DFT results

| formula | space group | system | functional | E_surf [J/m^2] |
|---|---|---|---|---|
| strontium selenite | No. 11 | (0 0 1) facet, outermost layer O, subsurface Se | DFT-r2SCAN | 0.33 |
| CsCl-type rhodium aluminide | - | (1 1 0) facet, outermost layer RhAl, subsurface RhAl | DFT-r2SCAN | 1.98 |
| calcium stannate | No. 74 | (1 2 1) facet, outermost layer 2 O, subsurface O | DFT-r2SCAN | 1.35 |
| Ba2O10P2U | No. 12 | (2 0 -1) facet, outermost layer Ba, subsurface O | DFT-r2SCAN | 0.52 |